DFT results

1. Cu7Pb (Fm-3m, #225): DFT-r2SCAN compression modulus 128 GPa
2. Ca4ClSbSe2 (I4/mmm, #139), on the lattice of Ca4AsSe2Cl: DFT-r2SCAN compression modulus 55 GPa
3. ZnIn2GeO6 (P-6m2): MACE-MPA-0 (machine-learned potential) compression modulus 114 GPa
4. AgAl2Se4 (P-42m, #111): DFT-HSE06 compression modulus 36 GPa
5. NbRe4Ta2 (C2/m, #12): DFT-PBEsol compression modulus 304 GPa
6. bcc Y (Im-3m), at 2 GPa: DFT-r2SCAN compression modulus 45 GPa; vs measured: Y (hcp, P63/mmc) at ambient pressure: bulk modulus 40 GPa (equation of state fit)
7. ordered Mg0.75Cd0.25O (Cmmm, #65): DFT-r2SCAN compression modulus 159 GPa
8. Co3GeY3 (Cmcm, #63): MACE-MPA-0 (machine-learned potential) compression modulus 87 GPa
9. Li4YSc3Te8 (C2/m): PET-OMat-S (machine-learned potential) compression modulus 42 GPa
10. Cl6CsFeMn (P312, #149): MACE-MPA-0 (machine-learned potential) (remark: not the ground state) compression modulus 17 GPa
11. Rb2SnSb2 (Ibam): SevenNet-0+D3(BJ) (machine-learned potential) compression modulus 14 GPa
12. La3PbRu (Pm-3m, #221): DFT-PBEsol compression modulus 57 GPa
13. Sb4Se7Si (P-3m1, #164): r2SCAN+rVV10 compression modulus 38 GPa
14. HgIn4S3 (P2/c, #13): PET-MAD-S 1.6 (machine-learned potential) compression modulus 43 GPa
15. CCr2Mo (Cmcm, #63): PET-OMat-S (machine-learned potential) compression modulus 291 GPa
16. MgY2S3 (P-3m1): DFT-r2SCAN compression modulus 88 GPa